Computed values

1. gaseous SiClI2, name: chlorodiiodosilyl radical: G0W0@ωB97X-D3(BJ)//ωB97X-D3(BJ) (remark: not checked against measurements) vertical ionization energy from occupied level 1 (counted from the HOMO, degenerate levels as one) 8.6 eV, vertical ionization energy from occupied level 2 (counted from the HOMO, degenerate levels as one) 9.9 eV, vertical ionization energy from occupied level 3 (counted from the HOMO, degenerate levels as one) 10.2 eV, vertical ionization energy from occupied level 4 (counted from the HOMO, degenerate levels as one) 10.6 eV, vertical ionization energy from occupied level 5 (counted from the HOMO, degenerate levels as one) 10.8 eV, vertical ionization energy from occupied level 6 (counted from the HOMO, degenerate levels as one) 11.1 eV
2. Si vacancy near the interface of coherently strained Si0.75Ge0.25 on a Si(001) substrate, in the silicon, 3.4 Å away from interface 1: TASK (remark: one site in one model; a nearby site is lower; a lower state of another sort isn't counted; the same calculation in HSE06 missed its lab check) thermodynamic charge-state transition energy (0/-1) from the valence band top of Si0.75Ge0.25 0.36 eV
3. the gas-phase protolysis RhCl3 + HN(CH3)2 → Rh(N(CH3)2)Cl2 + HCl: ωB97X-D3(BJ) (remark: a ground state's spin is unsure) bond length r(Rh–Cl) (reactant 1, reacting bond) 2.16 Å, first-reactant Mayer bond order for the Rh–Cl bond that undergoes reaction 1.09, q_Hirshfeld(Rh) in the first reactant 0.47 e
4. inverse spinel zinc orthostannate (space group P4_122, no. 91), Ni dopant on a Sn site: hybrid DFT (HSE06) (remark: this method missed its lab check) lowest stable charge state -2 e
5. As vacancy in the interfacial region between Al2O3 and the Ga-terminated GaAs(001) substrate, depth 1.7 Å in GaAs from interface 1, upper cation-terminated GaAs(001)/Al2O3 interface: hybrid DFT (HSE06) (remark: one site in one model; a metastable level; the defect moves or rebonds away from this site; includes a wider rearrangement of the stack; this method missed its lab check) thermodynamic charge-state transition energy (0/-1) from the valence band top of GaAs 0.91 eV
6. outward diffusion of H at the ferromagnetic Ni(100) surface, 1.8 H atoms/nm², from its most stable site up to 2.15 Å deep to that on the surface, no tunneling: rev-vdW-DF2 + harmonic transition-state theory (remark: this method missed its lab check) base-10 logarithm of the rate constant in s⁻¹ at 200 °C 9.1, base-10 logarithm of the rate constant in s⁻¹ at 300 °C 9.8, base-10 logarithm of the rate constant in s⁻¹ at 400 °C 10.3
7. a-InGaO (In:Ga = 2:1), O atom (bonded to 3 In and 1 Ga at 1.93 to 2.25 Å), defect-free quenched configuration #4: DFT (r2SCAN) (remark: such values missed their lab check; a learned potential made the glass) ¹⁷O C_Q 2.32 MHz, η (EFG) 0.70
8. cleavage of Ti(CH3)Cl3* into Ti(CH2)Cl3* + H* on an Al3Ti(110) slab terminated by Al and pre-covered by 3.6 CH3CH(CH2)CH3 per nm², 1.4 nm² surface supercell: harmonic transition-state theory on RPBE//rev-vdW-DF2 (remark: a lower path may have been missed; may be too fast, as any rise to the separated fragments isn't counted) log10 of the reactive sticking coefficient at 300 °C, neglecting site blocking by the layer -26.8
9. atomic I adsorbed on Si-terminated PtSi(011) (axes b < a < c) precovered with 17.7 Pt per nm², 1.58 nm² surface supercell: rev-vdW-DF2 net charge of the adsorbed species by Bader analysis 0.08 e, work-function difference between the surface with and without the adsorbate -0.16 eV, ω_max of the adsorbate (harmonic) 117 cm-1
10. ZnInGaO4 (indium gallium zinc oxide) (space group R3m, no. 160), Ce dopant on a Zn site, modeled as ordered, q = +2 defects at 1E20/cm³, no phonon scattering by electrons or holes: r2SCAN + T-matrix and Boltzmann transport (remark: this method missed its lab check on dopants that give free carriers; the real, disordered material conducts heat much less well) mean phonon-defect scattering rate at 0.5 THz (mass perturbation only) 0.0073 ns⁻¹, mean phonon-defect scattering rate at 1 THz (mass perturbation only) 0.15 ns⁻¹, mean phonon-defect scattering rate at 1.5 THz (mass perturbation only) 1.2 ns⁻¹, mean phonon-defect scattering rate at 2 THz (mass perturbation only) 7.9 ns⁻¹, mean phonon-defect scattering rate at 3 THz (mass perturbation only) 39 ns⁻¹, mean phonon-defect scattering rate at 4 THz (mass perturbation only) 41 ns⁻¹
11. β-Ga2O3 (space group C2/m), Os on Ga's site, on the Ga site with 6 O neighbours at a mean 2.00 Å, net spin 3 μB at charge +2 and 2 μB at charge +1: DD-r2SCAN (remark: from an extrapolated curve; such barriers missed their lab check, and real ones can be far lower) ΔEb for electron capture, q = +2 (classical, from potential energy curves along the configuration coordinate) 1.17 eV
12. surface step AlH2(N(CH3)2)* → AlH(N(CH3)2)* + H* on the Al-terminated NiAl(100) surface: rev-vdW-DF2 Al-H separation at the saddle point for the dissociating bond 2.98 Å, imaginary frequency of the transition state (magnitude, rigid slab) 438 cm-1, q_ads(TS), net Bader charge -1.63 e, zero-point energy contribution to the forward activation barrier -0.06 eV
13. reaction Ru(dmbd)* → Ru(CH3C(CH)C(CH2)CH3)* + H* on Al/Ru-terminated RuAl(110), dmbd: 2,3-dimethylbutadiene: r2SCAN+rVV10//rev-vdW-DF2 (remark: this method puts whole depositions too far uphill; the slab's lower magnetic state isn't used) ΔEr (each adsorbed species calculated separately) -0.31 eV
14. wurtzite AlN (space group P63mc), C on N's site next to Sc on Al's site, charge 0, spin 1/2, about C3v symmetry, nucleus: Sc with 3 N at 2.04 to 2.05 Å and 1 C at 2.12 Å, part of the defect, 2.12 Å from the atom with the most spin: r2SCAN on HSE06 geometries (remark: not checked against measurements) eQV_zz/h at the ⁴⁵Sc nucleus -26.6 MHz
15. N diffusion along the Σ7 (21-30)[0001] symmetric tilt grain boundary in hcp Ru: DFT-PBEsol (remark: the same calculation in r2SCAN missed its lab check) energy of substitutional N relative to the lowest-energy N configuration there 0.85 eV, interstitial N energy relative to the most stable N site there 0.00 eV
16. Pt(111) clean surface, reaction O2 → O* + O* (dissociative adsorption), surface cell area 1.07 nm²: transition-state theory on r2SCAN+rVV10 (remark: this method missed its lab check on barriers; its electronic state is in doubt) log10 of the rate constant in s⁻¹ from the adsorbed state at 400 °C 9.9